La3Ag2Zn (#123) by r2SCAN → distance between the nearest lanthanum and zinc atoms 3.23 Å, distance between the nearest lanthanum and silver atoms 3.31 Å
FeCo6Rh (#38) by r2SCAN → DOS at the Fermi level 0.60 per eV per atom
C9H7NS2 (#14) by r2SCAN+rVV10 → density of states effective mass for electrons 5.8 m_e, effective density of states in the conduction band at 300 K 3.5e+20 cm⁻³, gap to the next-higher conduction band 0.00 eV, effective mass of holes 19 m_e, hole DOS mass m_dh 12 m_e, N_v at 300 K 1e+21 cm⁻³
C12H12N2O4 (#2) by r2SCAN+rVV10 → bulk elastic modulus 21 GPa